DFT results

* ScGa/GaN(10$\bar{1}$0) stack: r2SCAN with HSE06 band edges (remark: this method failed its lab check) electron barrier 0.95 eV, hole barrier 2.21 eV
* Pt(001) coating on Sb$_2$O$_3$(100): r2SCAN+rVV10 with HSE06 band edges electron barrier 1.81 eV
* LaIr$_5$/diamond(100) stack: r2SCAN with HSE06 band edges (remark: this method failed its lab check) electron barrier 4.12 eV, hole barrier 1.17 eV
* Ta(100) (Im$\bar{3}$m) deposited on SrTe(100) (Fm$\bar{3}$m): r2SCAN+rVV10 with HSE06 band edges (remark: this method failed a lab check: a barrier's change between two metals on one substrate) electron barrier 0.05 eV, hole barrier 2.15 eV
* amorphous SiO$_{0.8}$N$_{0.8}$/GaN: r2SCAN with hybrid band edges (remark: a learned potential made the glass; this method failed a lab check: barrier for electrons) electron barrier 3.213 eV
* In/β-Ga$_2$O$_3$(001) stack: r2SCAN with HSE06 band edges (remark: this method failed its lab check) electron barrier 1.33 eV, hole barrier 2.86 eV
* Pb(111) contact to 1L Sb$_2$Te$_3$: r2SCAN+rVV10 with HSE06 band edges (remark: this method failed a lab check: a barrier's change between two contacts, against spectra) electron barrier -0.241 eV, hole barrier 0.975 eV
* Au(001) coating on tetragonal zirconia-structured ZrO$_2$(101): r2SCAN+rVV10 with HSE06 band edges electron barrier 1.98 eV [measured: Au on ZrO2: Schottky barrier for electrons = 3.5 eV (ALD film on (100) Si, internal photoemission)]
* Cu(100) (Fm$\bar{3}$m) deposited on TiO$_2$(112) (I4$_1$/amd): r2SCAN+rVV10 with HSE06 band edges (remark: this method failed a lab check: a barrier's change between two metals on one substrate) electron barrier 0.22 eV, hole barrier 3.37 eV
* ZrB$_2$/3C-SiC(110) stack: r2SCAN with HSE06 band edges (remark: this method failed its lab check) electron barrier 0.82 eV, hole barrier 1.40 eV
* C$_{49}$-TiSi$_2$/Si(110) stack, with interfacial Pt: r2SCAN with HSE06 band edges (remark: this method failed its lab check) electron barrier 0.78 eV, hole barrier 0.34 eV
* PdAs$_2$/ZnO(000$\bar{1}$) stack: r2SCAN with HSE06 band edges (remark: this method failed its lab check) electron barrier 1.18 eV, hole barrier 1.32 eV
* Ba(110) coating on Hf-terminated SrHfO$_3$(010): r2SCAN+rVV10 with HSE06 band edges electron barrier 0.72 eV
* Mo/AlAs(110) stack: r2SCAN with HSE06 band edges (remark: this method failed a lab check: a barrier's change between two contacts on one III–V crystal; this method failed a lab check: a barrier's change between two nitrides or other such compounds on Si or Ge) electron barrier 0.82 eV, hole barrier 1.17 eV
* ZrSi$_2$/CdS(0001) stack: r2SCAN with HSE06 band edges (remark: this method failed a lab check: a barrier's change between two contacts on one III–V crystal; this method failed a lab check: a barrier's change between two nitrides or other such compounds on Si or Ge) electron barrier -0.16 eV, hole barrier 2.32 eV
* Ga/AlP(001) stack: r2SCAN with HSE06 band edges (remark: this method failed a lab check: a barrier's change between two contacts on one III–V crystal; this method failed a lab check: a barrier's change between two nitrides or other such compounds on Si or Ge) electron barrier 0.84 eV, hole barrier 1.42 eV